Compound; Space group; measured; Functional; Result
Fe₃Pt₃Ti₂; No. 47; -; r2SCAN meta-GGA; calculated band gap 0.00 eV
B₂H₄Li₂O₈; No. 14; density = 1.97 g/cm³ (measured density); r²SCAN+rVV10; "density 2.09 g/cm³; energy above competing phases 97 meV/atom; cohesive energy 4.62 eV/atom"
ordered K₀.₂Na₀.₈Cl; No. 166; -; TASK; calculated excess of the least direct gap over the band gap in TASK 0.00 eV
Pt2HfSi; Pnma; -; r2SCAN meta-GGA; formation energy -1.09 eV/atom